Computed values

* hafnium copper silicide Hf4CuSi [P4/mcc], Nb at the Hf position, 1/16 substitution: DFT-PBEsol electronic DOS in a window of about ±0.4 eV centered on the Fermi energy 0.905 states/eV per atom
* RuRhCoAl3 [P4mm], Ge substituting for Al (next to 4 Rh and 4 Ru), 1 in 12: optB88-vdW electronic DOS in a window of about ±0.4 eV centered on the Fermi energy 0.356 states/eV per atom
* Y2Lu2As2SbBi [P2/m]: BEEF-vdW electronic DOS in a window of about ±0.4 eV centered on the Fermi energy 0.174 states/eV per atom
* Nb-Rh compound NbRh [P4/mmm]: DFT-HSE06 electronic DOS in a window of about ±0.4 eV centered on the Fermi energy 0.682 states/eV per atom
* Ca2Rh4Sn3Sb [C222], Bi substituting for Sn (4-fold site), 1 in 9: DFT-PBEsol electronic DOS in a window of about ±0.4 eV centered on the Fermi energy 0.527 states/eV per atom
* Y4Rh3Bi8 [P-4m2]: DFT-PBEsol electronic DOS in a window of about ±0.4 eV centered on the Fermi energy 0.617 states/eV per atom
* TiPt2S2Se4 [P-3m1], Cl substituting for Se (site 1 of 2), 1 in 16: GFN1-xTB (tight binding) (remark: doubtful: it relaxed to a cell whose proportions differ from the given one's by over 8%) electronic DOS in a window of about ±0.4 eV centered on the Fermi energy 1.043 states/eV per atom
* silver aluminum telluride AgAl2Te4 [P-42m], neutral interstitial Te, supercell size: 28 atoms: DFT-HSE06 electronic DOS in a window of about ±0.4 eV centered on the Fermi energy 0.273 states/eV per atom
* V-Ni compound V3Ni5 [Pbam], neutral Ni vacancy defect (site 1 of 3), supercell size: 32 atoms: DFT-PBEsol electronic DOS in a window of about ±0.4 eV centered on the Fermi energy 1.077 states/eV per atom
* Co4InSe8 [F-43m], neutral Se vacancy (4-fold site), 26-atom cell: DFT-r2SCAN electronic DOS in a window of about ±0.4 eV centered on the Fermi energy 0.555 states/eV per atom
* Hf2WSi3C6 [P3m1]: WC electronic DOS in a window of about ±0.4 eV centered on the Fermi energy 0.216 states/eV per atom
* MgFeCr3AlO8 [R3m]: DFT-PBEsol (remark: not the ground state) electronic DOS in a window of about ±0.4 eV centered on the Fermi energy 0.232 states/eV per atom, spin polarization P close to the Fermi level -77.46 %, largest local magnetic moment (spin contribution) 3.317 μB
* Ba-Ca-Mg-Au compound BaCaMgAu2 [I-4m2], neutral Ba vacancy defect, supercell size: 25 atoms: DFT-r2SCAN electronic DOS in a window of about ±0.4 eV centered on the Fermi energy 0.574 states/eV per atom
* Ti5Ge3N [P63/mcm], neutral N-on-Ge antisite, 36-atom cell: SG4 electronic DOS in a window of about ±0.4 eV centered on the Fermi energy 0.619 states/eV per atom
* In5AlN2As4 [P3m1]: r2SCAN+rVV10 electronic DOS in a window of about ±0.4 eV centered on the Fermi energy 0.078 states/eV per atom
* Ti-Ni-Cu-Zn compound TiNiCuZn [F-43m], Sc at the Ti position, 1/8 substitution: DFT-r2SCAN electronic DOS in a window of about ±0.4 eV centered on the Fermi energy 0.659 states/eV per atom
* Ca-Cu-Zn-Al compound CaCuZnAl [R3m], neutral Zn vacancy defect, supercell size: 32 atoms: DFT-HSE06 electronic DOS in a window of about ±0.4 eV centered on the Fermi energy 0.328 states/eV per atom
* barium zirconium molybdenum oxide Ba2ZrMoO6 [I4/mmm]: WC electronic DOS in a window of about ±0.4 eV centered on the Fermi energy 0.400 states/eV per atom, spin polarization P close to the Fermi level 21.28 %, largest local magnetic moment (spin contribution) 0.508 μB
* Zr2Nb2Ta4Si3Ge [I4mm]: DFT-r2SCAN electronic DOS in a window of about ±0.4 eV centered on the Fermi energy 0.404 states/eV per atom, energy of mixing ΔE_mix (reference states: ZrNbTa2Ge2 and ZrNbTa2Si2, both in space group P4mm) -4.176 meV/atom
* La2Cu4Ge3As [P4mm], Bi at the Ge position (site 1 of 3), 1/9 substitution: DFT-HSE06 electronic DOS in a window of about ±0.4 eV centered on the Fermi energy 0.211 states/eV per atom
* LaNiO3 [R-3c]: DFT-HSE06 electronic DOS in a window of about ±0.4 eV centered on the Fermi energy 0.091 states/eV per atom, spin polarization P close to the Fermi level 100 %, largest local magnetic moment (spin contribution) 1.211 μB
* perovskite YTiO3 [Pnma], Eu substituting for Y, 1 in 8: DFT-PBEsol electronic DOS in a window of about ±0.4 eV centered on the Fermi energy 0.477 states/eV per atom, spin polarization P close to the Fermi level 58.43 %, net spin magnetisation per cell 13.71 μB, largest local magnetic moment (spin contribution) 6.526 μB
* Hf-Ni-Cu-In compound HfNiCuIn [P-3m1], neutral Ni-on-Cu antisite, supercell size: 32 atoms: DFT-PBEsol electronic DOS in a window of about ±0.4 eV centered on the Fermi energy 0.538 states/eV per atom
* (11-20)-oriented TiPo surface [P6_3/mmc], 5.6 Å slab: r2SCAN+D3(BJ)+SOC electronic DOS in a window of about ±0.4 eV centered on the Fermi energy 1.000 states/eV per atom
* Ti-Ni-Al compound Ti6NiAl2 [P-62m]: EV93 electronic DOS in a window of about ±0.4 eV centered on the Fermi energy 1.084 states/eV per atom
* BaMgPt2In [I-4m2], Ni substituting for Pt, 25% Ni: SCAN electronic DOS in a window of about ±0.4 eV centered on the Fermi energy 0.507 states/eV per atom
* CoMnO3 [R-3], Fe substituting for Mn, 1 in 8: DFT-PBEsol electronic DOS in a window of about ±0.4 eV centered on the Fermi energy 0.577 states/eV per atom, spin polarization P close to the Fermi level 61.80 %, net spin magnetisation per cell 0.901 μB, largest local magnetic moment (spin contribution) 2.498 μB
* Pd-Ni compound Pd5Ni2 [I4/mmm], Al at the Ni position, 1/10 substitution: DFT-PBEsol electronic DOS in a window of about ±0.4 eV centered on the Fermi energy 1.555 states/eV per atom, spin polarization P close to the Fermi level -24.35 %, net spin magnetisation per cell 10.15 μB, largest local magnetic moment (spin contribution) 0.760 μB
* Ba2Pd6SiP [R-3m], neutral interstitial Ba, supercell size: 30 atoms: DFT-HSE06 electronic DOS in a window of about ±0.4 eV centered on the Fermi energy 0.326 states/eV per atom
* Co2NiCuAl4 [Pmm2]: r2SCAN+SOC electronic DOS in a window of about ±0.4 eV centered on the Fermi energy 0.382 states/eV per atom
* titanium germanide Ti2Ge [P-62m]: r2SCAN+rVV10 electronic DOS in a window of about ±0.4 eV centered on the Fermi energy 0.628 states/eV per atom
* Au-Al compound AuAl [Pnma], Zn at the Al position, 12.5% Zn doping: DFT-HSE06 electronic DOS in a window of about ±0.4 eV centered on the Fermi energy 0.198 states/eV per atom